Calculated properties

A (100)-oriented surface of bismuth oxyselenide in C2/c, monoclinic (4.1 Å thick) was studied in DFT-HSE06, where its electron affinity equals 2.5 eV.

Within DFT-r2SCAN, YCuMo2O8 in P-1, triclinic is found to have a ρ_calc of 5.155 g/cm3, a mean nearest-neighbour (NN) spacing of 1.862 Å, a cell parameter a of 4.977 Å, a b-axis length of 6.004 Å, a c lattice constant of 6.038 Å and an average distance from Mo to its 6 nearest neighbors of 1.966 Å.

CaAg2GeS4 in I222, orthorhombic was studied in DFT-r2SCAN, where its cell parameter a equals 6.845 Å, its b-axis length equals 7.150 Å, its c lattice constant equals 7.156 Å, its ρ_calc equals 4.331 g/cm3, its mean nearest-neighbour (NN) spacing equals 2.377 Å and its shortest nearest-neighbor distance equals 2.221 Å.

MgSc2Sn2 in P4/mbm, tetragonal was studied in DFT-PBEsol, where its reflectance at 589 nm equals 46.90 %, its optical constant n at 589 nm equals 2.829, its k (589 nm) equals 2.579, its optical constant n at 193 nm equals 0.919 and its k (193 nm) equals 2.368.

Within DFT-HSE06, ordered Cs0.5Rb0.5PbBr3 in P4/mmm, tetragonal is found to have a harmonic average of the effective mass of holes over crystal directions of 0.172 m_e and an energy of mixing ΔE_mix (reference states: CsPbBr3 and RbPbBr3, both in space group Pm-3m) of -0.029 meV atom⁻¹.

A (101)-oriented surface of Ti5Sb3 in I4/mcm, tetragonal (9.6 Å thick) was studied in DFT-HSE06, where its WF equals 4.1 eV.

Within r2SCAN+rVV10, a neutral N vacancy (VN) (1-fold site) in PbN2S2 in P212121, orthorhombic (simulation box of 40 atoms) is found to have a total magnetization of the cell of 1 μB and a max. atomic spin moment m_s of 0.379 μB.

InGaTe3 in Cc, monoclinic was studied in HSE12s, where its theoretical band-gap energy equals 1.4 eV.

Within DFT-r2SCAN, a (100)-oriented surface of CrCoPt2 in I4/mmm, tetragonal (3.7 Å thick) (remark: not the ground state) is found to have a theoretical band-gap energy of 0.0 eV.

Within DFT-r2SCAN, Zr8GaCo3 in P422, tetragonal is found to have a N(E) within ~0.4 eV of E_F of 1.201 states/eV per atom, an isotropic shear modulus μ (Hill approximation) of 19.78 GPa, a VRH Young's modulus of 56.20 GPa, an energy of mixing ΔE_mix (reference states: Zr2Co and Zr2Ga, both in space group I4/mcm) of 42.26 meV atom⁻¹, a Voigt-Reuss-Hill Poisson ratio ν_VRH of 0.421 and a polycrystalline longitudinal sound velocity of 4.488 km s⁻¹.

Within DFT-r2SCAN, a K-for-Sr substitution (KSr) in SrRu2BGe2 in P4/mmm, tetragonal (1 out of 4) is found to have a N(E) within ~0.4 eV of E_F of 0.292 states/eV per atom.

Within HSE06+D3, a freestanding sheet of In3Ga3S2Te4 in Cm, monoclinic (3L) is found to have a mean nearest-neighbour (NN) spacing of 2.582 Å, an out-of-plane distance between the outermost atoms of 21.73 Å and an avg. interlayer spacing of 7.873 Å.

A neutral Pt vacancy (VPt) in Pt3Pd3GeSi2 in P3, trigonal (simulation box of 27 atoms) was studied in DFT-PBEsol, where its N(E) within ~0.4 eV of E_F equals 0.242 states/eV per atom.

Within DFT-r2SCAN, a neutral Pd interstitial in YAgPd6O8 in Pm-3 (32-atom cell) is found to have a maximum displacement of a host atom from its unrelaxed position of 1.180 Å.

ZrCrB in P4/nmm, tetragonal was studied in DFT (LDA), where its N(E) within ~0.2 eV of E_F equals 0.602 states/eV per atom.

Within DFT-PBEsol, a Ni-for-Fe substitution (NiFe) in MnFeGa in I4mm, tetragonal (20% Ni doping) is found to have a cell parameter a of 2.590 Å, a c lattice constant of 10.16 Å, an average of the 12 shortest interatomic distances from the doping site of 2.503 Å and a volume change per atom of 0.731 %.